Simulation summary

polar orthorhombic (Pca21) Hf0.25Zr0.75O2 with Ti on 3.12% of the cation sites, stress-free, one quasi-random Zr24Hf7TiO64 cell by r2SCAN+rVV10 → effective coordination number around Ti 5.9, mean bond length at Ti sites 2.015 Å, effective coordination number around Zr 6.7, mean bond length at Zr sites 2.145 Å, effective coordination number around Hf 6.8, mean bond length at Hf sites 2.132 Å